Computed values

MgHfZr2 (space group P4/mmm) was studied in r2SCAN meta-GGA, where its width of the hyperbolic region equals 0.00 eV and its avg. Im ε_inter for λ from 800 to 2500 nm equals 39.

BaSrZnAl (space group R3m) was studied in r2SCAN+rVV10, where its width of the hyperbolic region equals 0.00 eV and its avg. Im ε_inter for λ from 800 to 2500 nm equals 32.

Within r2SCAN meta-GGA, YAuZn4 (space group No. 63) is found to have a width of the hyperbolic region of 0.00 eV and an avg. Im ε_inter for λ from 800 to 2500 nm of 50.

Within r2SCAN meta-GGA, La2Pd2GeSb (space group No. 187) is found to have a width of the hyperbolic region of 0.07 eV and an avg. Im ε_inter for λ from 800 to 2500 nm of 24.

NiPt4Al (space group No. 65) was studied in r2SCAN meta-GGA, where its width of the hyperbolic region equals 0.00 eV and its avg. Im ε_inter for λ from 800 to 2500 nm equals 49.

Ca4Cu2Al3 (space group No. 12) was studied in r2SCAN meta-GGA, where its width of the hyperbolic region equals 0.00 eV and its avg. Im ε_inter for λ from 800 to 2500 nm equals 36.

Within r2SCAN meta-GGA, Y5CoAg2 (space group No. 55) is found to have a width of the hyperbolic region of 0.00 eV and an avg. Im ε_inter for λ from 800 to 2500 nm of 39.

Y2RhPt3Ge4 (space group P-4m2) was studied in r2SCAN meta-GGA, where its width of the hyperbolic region equals 0.00 eV and its avg. Im ε_inter for λ from 800 to 2500 nm equals 25.

TaPtGa (space group No. 194) was studied in r2SCAN meta-GGA, where its width of the hyperbolic region equals 0.00 eV and its avg. Im ε_inter for λ from 800 to 2500 nm equals 28.

Sr3Ni4Ge4 (space group No. 71) was studied in r2SCAN meta-GGA, where its width of the hyperbolic region equals 0.00 eV and its avg. Im ε_inter for λ from 800 to 2500 nm equals 30.

YAgSn2 (space group P4/mmm) was studied in r2SCAN meta-GGA, where its width of the hyperbolic region equals 0.00 eV and its avg. Im ε_inter for λ from 800 to 2500 nm equals 44.

Ba3In2Ge2 (space group No. 71) was studied in r2SCAN meta-GGA, where its width of the hyperbolic region equals 0.20 eV and its avg. Im ε_inter for λ from 800 to 2500 nm equals 11.

Within r2SCAN meta-GGA, Ti3PO (space group Cmcm) is found to have a width of the hyperbolic region of 0.00 eV and an avg. Im ε_inter for λ from 800 to 2500 nm of 39.

Within r2SCAN meta-GGA, Sc5Ag4Au (space group No. 123) is found to have a width of the hyperbolic region of 0.00 eV and an avg. Im ε_inter for λ from 800 to 2500 nm of 16.

Within r2SCAN meta-GGA, HfZn2Al5 (space group No. 12) is found to have a width of the hyperbolic region of 0.00 eV and an avg. Im ε_inter for λ from 800 to 2500 nm of 50.

Ba2Ag3Zn4Ga (space group P-4m2) was studied in r2SCAN meta-GGA, where its width of the hyperbolic region equals 0.00 eV and its avg. Im ε_inter for λ from 800 to 2500 nm equals 47.